Calculated properties

(NH4)2VOF4(100) surface (Pna21, no. 33), outermost layer a half-occupied layer of H, subsurface NH2 (out of NH2V), O, 2 F (out of HF2), H (out of HF2), V (out of NH2V), H, H, a half-occupied layer of H and H
functional: r2SCAN+U+rVV10
atom-projected moment m of the V atoms closest to the surface: 0.73 μ_B

OsBr4(011) surface (Pbca, no. 61), outermost layer Br, subsurface Br, OsBr3 and OsBr3
functional: r2SCAN+rVV10
atom-projected moment m of the Os atoms closest to the surface: 1.10 μ_B

cubic Sc3In(110) surface, outermost layer a half-occupied layer of ScIn, subsurface 2 Sc
functional: r2SCAN meta-GGA
atom-projected moment m of the Sc atoms closest to the surface: 0.04 μ_B

C14H28Cu2O20(010) surface (P-1, no. 2), outermost layer HO (out of H2O), subsurface H (out of H2O) and H
functional: r2SCAN+rVV10
atom-projected moment m of the Cu atoms closest to the surface: 0.71 μ_B

Sr2CoScAsO3(001) surface (P4/nmm, no. 129), outermost layer O, subsurface Sr
functional: r2SCAN meta-GGA
atom-projected moment m of the Co atoms closest to the surface: 0.65 μ_B

V2Si(100) surface (Pnma, no. 62), outermost layer Si, subsurface V
functional: r2SCAN meta-GGA
atom-projected moment m of the V atoms closest to the surface: 1.62 μ_B

EuAuAs(0001) surface (P63/mmc, no. 194), outermost layer a half-occupied layer of Eu, subsurface AuAs
functional: r2SCAN meta-GGA
atom-projected moment m of the Eu atoms closest to the surface: 6.91 μ_B

Co2MnSn(100) surface (Fm-3m, no. 225), outermost layer a half-occupied layer of Co, subsurface MnSn
functional: r2SCAN meta-GGA
atom-projected moment m of the Co atoms closest to the surface: 1.83 μ_B